First-principles data

Li2MgCl4 in Fd-3m; r2SCAN+rVV10; density ρ 2.12 g cm⁻³; energy above the convex hull of competing phases 40 meV/atom; cohesive energy 3.60 eV per atom
Rb3Ta5O14 in P-62m; r2SCAN; density ρ 7.05 g cm⁻³; cohesive energy 6.63 eV per atom
Th3SnO7 in P4/nmm; r2SCAN; density ρ 9.10 g cm⁻³; energy above the convex hull of competing phases 23 meV/atom; cohesive energy 7.39 eV per atom
AgCuU2V2O12 in P21/c; r2SCAN; density ρ 5.11 g cm⁻³; energy above the convex hull of competing phases 34 meV/atom; cohesive energy 5.87 eV per atom